Computed values

When cubic CaYIn2 (Fm-3m) is calculated with r²SCAN, the electrons per atom (filled shells, Y 4d) is 2.1, the band centre from the Fermi level (filled shells, Y 4d) is -2.10 eV, the electrons per atom (filled shells, In 5s) is 1.3, the band centre from the Fermi level (filled shells, In 5s) is -5.69 eV, the electrons per atom (filled shells, In 5p) is 2.5 and the band centre from the Fermi level (filled shells, In 5p) is -1.97 eV.
We ran r²SCAN on monoclinic Ba6ON2F3 (C2/m) and found that its interband ε2 (3 eV) is 1.8 and its interband ε2 (5 eV) is 4.0.
When orthorhombic Sr2MnCrN4 (Pmmn) is calculated with r²SCAN, the volume is 14.7 Å³/atom.
We ran r2SCAN+rVV10 on tetragonal SrRuP (P4/nmm) and found that its interband ε2 (3 eV) is 7.6 and its interband ε2 (5 eV) is 5.8.
When BiCuTeO6 (P2/c) is calculated with r²SCAN, the sizes of spin moments (with spin-orbit coupling, Cu) is 0.61 μB.
We ran r²SCAN on orthorhombic Dy3NiSi2 (Pnma) and found that its mean Bader basin volume (Dy) is 18.5 Å³, its mean Bader basin volume (Ni) is 18.0 Å³ and its mean Bader basin volume (Si) is 28.1 Å³.
We ran r2SCAN+rVV10 shifted to the HSE06 gap on rhombohedral Cs3Y3USe8 (R-3m) and found that its calculated onset above band gap is 0.04 eV, its onset of direct absorption at 10 per μm is 4.17 eV, its direct absorption at 589 nm is 0.00 per μm and its efficiency of an ideal solar cell 0.5 μm thick by direct absorption is 11.0 %.
We ran r2SCAN+rVV10 on monoclinic Pb3(BO3)2 (C2/m) and found that its nearest neighbours (B–O) is 1.38 Å and its nearest neighbours (Pb–O) is 2.26 Å.
We ran r²SCAN on Rh3PtSn4 (Pm) and found that its mean Bader charge (Rh) is -0.67 e, its mean Bader charge (Pt) is -0.97 e and its mean Bader charge (Sn) is 0.75 e.
We ran r²SCAN on NiGaAl4 (I41/amd) and found that its interband ε2 (3 eV) is 32 and its interband ε2 (5 eV) is 7.3.
When orthorhombic ScPdB4 (Pbam) is calculated with r²SCAN, the wavelength (dip in reflectance) is 570 nm and the reflectance (dip in reflectance) is 41 %.
When YbHg3 (P63/mmc) is calculated with r²SCAN, the calculated band gap is 0.00 eV.